With r²SCAN, we obtain for tetragonal Al₃Sr₅F₁₉ in #87 a r2SCAN gap without SOC of 7.94 eV.
Calculations on rhombohedral W₂Sr₃O₉ in #167 with r²SCAN yield a r2SCAN gap without SOC of 3.86 eV.